rSCAN run on SnReS2Se2 [P3m1] finished: DOS within ~0.2 eV of EF = 0.387 states/eV per atom
PBEsol run on GeSiCSn [Pmm2], at 10 GPa finished: DOS within ~0.2 eV of EF = 0.240 states/eV per atom, mean magnitude of the group velocity on the Fermi surface = 8.883 10⁵ m/s
r2SCAN run on AgAu4Pd [P-6m2], at 3 GPa (remark: doubtful) finished: DOS within ~0.2 eV of EF = 0.307 states/eV per atom
AM05 run on Ta2CrN3 [P-6m2], at 4 GPa finished: DOS within ~0.2 eV of EF = 0.437 states/eV per atom